DFT-r2SCAN run on Cu3AsS4 (No. 215) finished: B_0 = 81 GPa
DFT-r2SCAN run on Rh5IrAs3 (No. 119) finished: B_0 = 218 GPa
r2SCAN+rVV10 run on AgTe3 (No. 229) finished: B_0 = 60 GPa
r2SCAN+rVV10 run on Cs2HfS3 (No. 63) finished: B_0 = 28 GPa
r2SCAN+U+rVV10 run on TlNi2GeO3(AsO4) (No. 147) finished: B_0 = 90 GPa
r2SCAN+rVV10 run on Cs2NaTaTe4 (No. 134) finished: B_0 = 16 GPa
DFT-r2SCAN run on GaZrF7 (No. 14) finished: B_0 = 91 GPa
DFT-r2SCAN run on Sc3Zr3Ni2 (No. 8) finished: B_0 = 85 GPa
DFT-r2SCAN run on GeSi7C8 (P63mc) finished: B_0 = 223 GPa
r2SCAN+rVV10 run on trithiazyl trifluoride (No. 148) finished: B_0 = 14 GPa
r2SCAN+rVV10 run on Ge3Te2Se (No. 164) finished: B_0 = 59 GPa
DFT-r2SCAN run on Ti5AlGeSi8 (No. 88) finished: B_0 = 134 GPa